Computed values

BaTiO3/BaSnO3 superlattice (perovskite structure, (110) orientation), 2 and 2 cation planes in turn, stress-free, space group Pma2, pseudocubic axes a ≤ b by PBEsol on r2SCAN+rVV10 geometries (remark: not checked against measurements) => mean Born dynamical charge of barium in the a direction 2.76 e, average Z*_bb(Ba) 2.76 e, mean cc component of the Born effective charge tensor of Ba 2.82 e, mean Born dynamical charge of titanium in the a direction 6.18 e, average Z*_bb(Ti) 6.18 e, mean cc component of the Born effective charge tensor of Ti 5.32 e
perovskite BaTiO3 with 1 Bi for Ba and 1 Na for Ba in 8 formula units, lowest arrangement found, stress-free, space group Cm, pseudocubic axes a ≤ b ≤ c by PBEsol on r2SCAN+rVV10 geometries (remark: not checked against measurements; functionals give different space groups) => mean Born dynamical charge of barium in the a direction 2.76 e, average Z*_bb(Ba) 2.76 e, mean cc component of the Born effective charge tensor of Ba 2.86 e, mean Born dynamical charge of bismuth in the a direction 4.68 e, average Z*_bb(Bi) 4.68 e, mean cc component of the Born effective charge tensor of Bi 3.90 e
Zn-substituted perovskite BaZrO3 (1 Zn on Ba sites per 8 formula units), at zero stress, P1 phase, pseudocubic a ≤ b ≤ c by PBEsol on r2SCAN+rVV10 geometries (remark: not checked against measurements) => mean Born dynamical charge of barium in the a direction 2.67 e, average Z*_bb(Ba) 2.74 e, mean cc component of the Born effective charge tensor of Ba 2.74 e, mean Born dynamical charge of zinc in the a direction 2.43 e, average Z*_bb(Zn) 2.07 e, mean cc component of the Born effective charge tensor of Zn 1.88 e
Ruddlesden-Popper form of Ba5Sn4O13, I4/mmm, zero stress, ideal RP cell axes, a ≤ b by PBEsol on r2SCAN+rVV10 geometries (remark: not checked against measurements) => mean Born dynamical charge of barium in the a direction 2.71 e, average Z*_bb(Ba) 2.71 e, mean cc component of the Born effective charge tensor of Ba 2.85 e, mean Born dynamical charge of tin in the a direction 4.44 e, average Z*_bb(Sn) 4.44 e, mean cc component of the Born effective charge tensor of Sn 4.15 e